Computed values

PBEsol+D3(BJ) predicts that a neutral vacancy on the Te sublattice (V_Te) (site 4 of 6) in a sheet of Bi₃SbTe₆ (pure-element reservoirs, 20-atom supercell) (remark: doubtful: it includes the strain energy of another functional's geometry) has a formation energy E_f of 2.1 eV. PET-OMat-S (machine-learned potential) predicts that a neutral native In interstitial (Inᵢ) in In₂AlP₃ (P3m1, No. 156) (pure-element reservoirs, 24-atom supercell) has a formation energy E_f of 3.4 eV. MACE-MPA-0+D3(BJ) (machine-learned potential) predicts that a neutral S-on-Mo antisite (S_Mo) in 2H-MoS₂ (P6₃/mmc, No. 194) (+1% biaxial (0001) strain, 24-atom supercell, Mo-rich conditions) has a formation energy E_f of 6.8 eV. DFT-PBEsol gives a neutral O vacancy (next to 6 Mg) in Mg3ZnO4 (Pm-3m) (32-atom cell, from the pure elements) (remark: doubtful: it includes the strain energy of another functional's geometry) a formation energy E_f of 6.8 eV. DFT (LDA) predicts that a neutral vacancy on the Sb sublattice (V_Sb) (next to 4 In) in In₂GaSb₃ (P3m1, No. 156) (pure-element reservoirs, 24-atom supercell) has a formation energy E_f of 2.2 eV. DFT (LDA) predicts that a neutral vacancy on the Ag sublattice (V_Ag) in LiAgTa₂O₆ (R3, No. 146) (pure-element reservoirs, 40-atom supercell) (remark: doubtful: it includes the strain energy of another functional's geometry) has a formation energy E_f of 1.0 eV. MACE-MPA-0 (machine-learned potential) predicts that a neutral vacancy on the O sublattice (V_O) (site 2 of 4) in HfZrO₄ (Pmmn, No. 59) (pure-element reservoirs, 48-atom supercell) has a formation energy E_f of 4.3 eV. PBE+D3(BJ) predicts that a neutral vacancy on the Ga sublattice (V_Ga) in In₅GaAs₅Sb (P3m1, No. 156) (pure-element reservoirs, 48-atom supercell) (remark: doubtful: it includes the strain energy of another functional's geometry) has a formation energy E_f of 2.8 eV.